Simulation summary

We ran vdW-DF on TiSn2S3Se3 in P3m1, #156 (biaxially strained by -0.8% in the (0001) plane) and found that its strain energy per atom is 1.304 meV per atom and its average in-plane normal stress (+ tensile, − compressive) is -0.956 GPa. We ran PBEsol on Ru2Ir2Co in R3m, #160 (uniaxial ε_[0001] = +4.5%, ε⊥ = 0) and found that its total magnetic moment per atom is 0.3 μB/atom.